compound & system & method & remark & result \\
\hline
freestanding Hf$_{0.5}$Zr$_{0.5}$O$_{2}$ membrane with (100) faces and 6 cation layers, derived from the antipolar orthorhombic Pbca polymorph & cations ordered in alternating Hf and Zr planes, 3 H$_{2}$O added to each face of the 27 Å² surface cell, Miller indices for a 10.0 × 5.2 × 5.1 Å cell & HSE06 on r²SCAN+rVV10 geometries & not checked against measurements; some molecules are loosely bound and turn easily; sensitive to the arrangement of H; the k-mesh can miss a band edge & electron affinity (from the bulk band edge, face with the higher vacuum level) 3.08 eV; electron affinity (from the bulk band edge, face with the lower vacuum level) 1.68 eV \\
a free-standing (001) film of 6 cation layers cut from polar orthorhombic (Pca21) HfO2 & polar axis c, with 1 × (O replaced by N on the positive face and H⁺ added on the negative face) per 26 Å² cell & r²SCAN+rVV10 & not checked against measurements; sensitive to the arrangement of H; the k-mesh can miss a band edge & electron affinity (from the bulk band edge, polarization's positive face) 2.43 eV; electron affinity (from the bulk band edge, polarization's negative face) 1.86 eV \\
freestanding ZrO$_{2}$ membrane with ($\bar{1}$11) faces and 4 cation layers, derived from the monoclinic P21/c polymorph & adsorbate-free & one-shot HSE06 on r²SCAN+rVV10 orbitals and geometries & not checked against measurements; the k-mesh can miss a band edge & electron affinity (from the bulk band edge, mean of both faces) 2.58 eV \\